First-principles data

According to RPBE against the same structure, lithium metahafnate (Li₂HfO₃) (C2/c) (compare: structure) has a RPBE energy relative to the lower-energy structure reported for its trial of 8 meV/atom. According to DFT-r2SCAN, AlTaO4 (Cmmm) has a ρ of 7.29 g cm⁻³, an E_hull (compound itself excluded from the hull) of 57 meV/atom and an atomization energy per atom of 6.97 eV per atom. In the lab, AlTaO4 (alumotantite, Pbcn) shows a density of 7.47 g/cm³. According to r2SCAN+rVV10, Cd₂KBS₄ (I4̄2m) has a ρ of 3.98 g cm⁻³, an E_hull (compound itself excluded from the hull) of 54 meV/atom and an atomization energy per atom of 3.62 eV per atom. According to r2SCAN+U, vanadium antimonate (VSbO₄) (I4₁md) has a ρ of 5.94 g cm⁻³ and an E_hull (compound itself excluded from the hull) of -31 meV/atom. Experimentally, VSbO4 (P42/mnm) has a density of 5980 kg/m³. According to DFT-r2SCAN, SnRuMg₂ (F4̄3m) has an E_f of -0.05 eV per atom. According to DFT-r2SCAN, Os₂FeAs₆ (Pnnm) has a net magnetization of 0.00 μ_B/atom. At the r2SCAN+U level, MnSr₄O₅ (P1̄) (remark: the magnetic order is undecided) shows a net magnetization of 0.50 μ_B/atom. At the r2SCAN+rVV10 level, Na2Tl10O5I2 (C2/m) shows an E_f of -0.80 eV per atom.